Simulation summary

We ran dielectric-dependent r2SCAN hybrid on r2SCAN geometries on Mo_i at the 30° Shockley partial in Si (Fd-3m) (Burgers vector 1/6⟨112⟩, line along ⟨110⟩, glide plane (111), core structure: glide set, with its core atoms paired along the line, one defect per 15.4 Å of line) (remark: the same calculation in r2SCAN missed its lab check) and found that its defect–dislocation binding energy for q = 0, positive for attraction is 0.08 eV.